DFT (PBEsol) predicts that monoclinic ordered CoNiGe$_{0.5}$Si$_{1.5}$ [Pm, no. 6] has an average nearest-neighbor distance around Ni (CN = 10) of 2.485 angstrom and an average nearest-neighbor distance around Co (CN = 10) of 2.481 angstrom.

DFT (PBE) predicts that Ni5Pt3GeSi7 [Pm] has an average nearest-neighbor distance around Ni (CN = 10) of 2.573 angstrom and an average nearest-neighbor distance around Pt (CN = 10) of 2.614 angstrom.

DFT (PBE) gives monoclinic Co$_{3}$Ni$_{5}$Ge$_{5}$Si$_{3}$ [Pm, no. 6] an average nearest-neighbor distance around Ni (CN = 10) of 2.549 angstrom and an average nearest-neighbor distance around Co (CN = 10) of 2.540 angstrom.

DFT (PBEsol) predicts that Ti2GeNiSi2 [C2] has an average nearest-neighbor distance around Ni (CN = 10) of 2.669 angstrom.

DFT (PBEsol) predicts that monoclinic Pt$_{4}$Ni$_{3}$PdSi$_{8}$ [Pm, no. 6] has an average nearest-neighbor distance around Ni (CN = 10) of 2.544 angstrom and an average nearest-neighbor distance around Pd (CN = 10) of 2.654 angstrom.

DFT (PBE) gives Fe3Co2NiSn6 [Cmmm] an average nearest-neighbor distance around Ni (CN = 10) of 2.642 angstrom.

r2SCAN meta-GGA predicts that CoNiPt6Si8 [Cm] has an average nearest-neighbor distance around Ni (CN = 10) of 2.577 angstrom and an average nearest-neighbor distance around Co (CN = 10) of 2.565 angstrom.

DFT (PBEsol) gives monoclinic ordered NiGe$_{0.25}$Si$_{0.75}$ [Pm, no. 6] an average nearest-neighbor distance around Ni (CN = 10) of 2.482 angstrom.